We ran r²SCAN on Rb2Ti2O5 in C2/m and found that its bulk modulus is 66 GPa.